{"formula": "gas-phase dissociation Al(OiPr) → Al + OiPr", "xc": "ωB97M-V//ωB97X-D3(BJ)", "remark": "not checked against measurements", "energy required to break the bond at T = 0 K [eV]": 5.14}
{"formula": "the gas-phase dissociation Ti(vinyl)Cl3 → Ti(vinyl)Cl2 + Cl", "xc": "B2GP-PLYP-D3(BJ)//ωB97X-D3(BJ)", "remark": "not checked against measurements", "energy required to break the bond at T = 0 K [eV]": 4.17}
{"formula": "gas-phase dissociation SiF(NMe2) → Si(NMe2) + F", "xc": "CCSD(T)//ωB97X-D3(BJ)", "remark": "not checked against measurements", "energy required to break the bond at T = 0 K [eV]": 6.32}
{"formula": "vapor-phase elimination of atomic Br from NbOBr2 to give NbOBr", "xc": "B2GP-PLYP-D3(BJ)//ωB97X-D3(BJ)", "remark": "not checked against measurements", "energy required to break the bond at T = 0 K [eV]": 4.28}
{"formula": "the gas-phase dissociation HtBu-amd → (CH3)3CNHC(CH2)NC(CH3)3 + H", "case": "parent molecule: N,N'-di-tert-butylacetamidine", "xc": "B2GP-PLYP-D3(BJ)//ωB97X-D3(BJ)", "remark": "not checked against measurements", "energy required to break the bond at T = 0 K [eV]": 4.05}
{"formula": "gas-phase dissociation AgCl(CNMe) → Ag(CNMe) + Cl", "case": "CNMe: methyl isocyanide", "xc": "r²SCAN-D4//ωB97X-D3(BJ)", "remark": "not checked against measurements", "energy required to break the bond at T = 0 K [eV]": 4.59}
{"formula": "gas-phase dissociation WPhCl5 → WCl5 + Ph", "xc": "ωB97M-V//ωB97X-D3(BJ)", "remark": "not checked against measurements", "energy required to break the bond at T = 0 K [eV]": 1.26}
{"formula": "gas-phase dissociation GeCl2(OiPr) → GeCl2 + OiPr", "xc": "ωB97M-V//ωB97X-D3(BJ)", "remark": "not checked against measurements", "energy required to break the bond at T = 0 K [eV]": 1.70}
{"formula": "the gas-phase dissociation GeCl2(NCMe) → GeCl2 + MeCN", "case": "NCMe: acetonitrile", "xc": "PBE0-D3(BJ)//ωB97X-D3(BJ)", "remark": "not checked against measurements", "energy required to break the bond at T = 0 K [eV]": 0.50}
{"formula": "the gas-phase dissociation Al(OH)3 → Al(OH)2 + OH", "xc": "r²SCAN-D4//ωB97X-D3(BJ)", "remark": "not checked against measurements", "energy required to break the bond at T = 0 K [eV]": 5.29}
{"formula": "gas-phase dissociation SiMe3(NC4H8) → SiMe2(NC4H8) + CH3", "case": "ligand: pyrrolidino", "xc": "ωB97M-V//ωB97X-D3(BJ)", "remark": "not checked against measurements", "energy required to break the bond at T = 0 K [eV]": 3.95}
{"formula": "gas-phase dissociation VEtCl3 → VCl3 + C2H5", "xc": "ωB97M-V//ωB97X-D3(BJ)", "remark": "not checked against measurements", "energy required to break the bond at T = 0 K [eV]": 1.59}